formula & space group & system & functional & calculated band gap E$_{g}$ [eV] \\
\hline
FePt$_{4}$Pd$_{4}$ & I4/mmm, #139 & - & hybrid DFT (HSE06) & 0.00 \\
NbW$_{4}$S$_{5}$Se$_{5}$ & Cm, #8 & 2D sheet, 1L nanosheet & rVV10 & 0.00 \\